Q: What does DFT-r2SCAN give for the (0001) facet of Gd1 P1 Pt1 (P-6m2, no. 187) (terminated by a half layer of Gd over PtP)?
A: The outward relaxation of surface Gd atoms relative to the slab center is -0.39 Å.

Q: What does DFT-r2SCAN give for the (101) facet of Ge1 Ir2 Mg2 (Immm, no. 71) (terminated by Mg over 2 Ir)?
A: The workfunction is 4.0 eV.

Task: estimate the DFT-r2SCAN result for the (11-1) facet of kyawthuite (BiSbO<sub>4</sub>) (terminated by O over Bi and O, from the bulk band edges).
Answer: EA 3.2 eV

Q: What does DFT-HSE06 give for the F<sub>O</sub>-P<sub>Si</sub> complex in zircon-type HfSiO<sub>4</sub> (remark: some electrons of F_O–P_Si(-6) may be the host's own; F_O–P_Si(-6) may not be converged; the host may rearrange around F_O–P_Si(-6); the host may rearrange around F_O(-1); some electrons of P_Si(-5) may be the host's own; P_Si(-5) may not be converged)?
A: The pair binding energy (> 0 is attractive) for (F<sub>O</sub>-P<sub>Si</sub>)<sup>6-</sup> from F<sub>O</sub><sup>-</sup> + P<sub>Si</sub><sup>5-</sup> is 1.39 eV.

Q: What does r2SCAN+rVV10 give for BaMnP (P4/nmm)?
A: The E<sub>exf</sub> is 55.8 meV Å⁻², the E<sub>exf</sub> per atom is 153 meV/atom, the density of states D(E<sub>F</sub>) of the free-standing layer is 0.87 per eV per atom, the single-layer work function Φ is 2.93 eV and the monolayer thickness excluding van der Waals radii is 5.76 Å.

Task: estimate the r2SCAN with HSE06 band edges result for the Cl<sub>O</sub> defect in Na2 O7 Sb4 (C2/c, no. 15) (at (0.21, 0.32, 0.04), Wyckoff 8f, defect E<sub>form</sub> minimized over allowed chemical potentials) (remark: further charges may be stable).
Answer: defect formation energy at the valence band maximum (q = +1) -0.92 eV, defect formation energy at the valence band maximum (q = 0) 2.12 eV and defect formation energy at the valence band maximum (q = -1) 4.32 eV

Q: What does DFT-r2SCAN give for Sb on Si's site next to interstitial H in zinc-blende SiGe (F-43m) (an ordered alloy) (remark: Sb_Si–H_i can rearrange into a lower defect)?
A: The pair binding energy (> 0 is attractive) for (Sb<sub>Si</sub>-H<sub>i</sub>)<sup>2+</sup> from Sb<sub>Si</sub><sup>+</sup> + H<sub>i</sub><sup>+</sup> is -0.40 eV.

Q: What does r2SCAN+rVV10 with HSE06 band edges give for the v<sub>Te</sub> defect in rock-salt SrTe (remark: further charges may be stable)?
A: The emission FWHM at room temperature for electron capture in charge state +2 is 0.34 eV.